non-crystalline InGaZnO4 with OH, rearranged, then with 6.9 bromine per nm² replacing OH, recoil ejection of ZnBr from the surface, kick along the outward normal to the group ZnBr as a whole with ligands that it shared with its neighbours, which has 2 Zn-O, 1 Zn-Br, 1 Br-In and 1 Br-Zn bonds to the surface and whose Zn lies 1.66 Å below the highest atom, 1.16 nm² cell at 0 K, one trajectory after a recoil of 4.775 eV, the departing fragment being the kicked atoms with any ligands that hung on them, less any that have broken away by r²SCAN molecular dynamics (remark: may be off, as the trajectory didn't conserve energy well; a learned potential made the glass) -> μ of the departing fragment within its integration spheres at 218.04 fs 0.00 μ_B, μ of the departing fragment within its integration spheres at 269.03 fs 0.00 μ_B, μ of the departing fragment within its integration spheres at 326.03 fs 0.00 μ_B, μ of the departing fragment within its integration spheres at 371.03 fs 0.00 μ_B, μ of the departing fragment within its integration spheres at 449.03 fs 0.00 μ_B, μ of the departing fragment within its integration spheres at 524.03 fs 0.00 μ_B